Calculated properties

At the RPBE//r²SCAN+rVV10 level, the reaction O-InEt2* + O3 → O-InEt(OOOEt)* (oxidant's insertion; following O-H* + InEt3 → O-InEt2* + C2H6; the grafted In is bonded to one O and one OH of the surface) on SiO2(101) surface (α-cristobalite) bearing 4.9 OH/nm² as single silanols (1.63 nm² simulation cell) (remark: not checked against measurements; an electron probably moves on adsorption; its electronic state is in doubt; one determinant describes ozone poorly; the surface has already gained unpaired spins) shows a forward reaction barrier from the adsorbed state of 0.14 eV.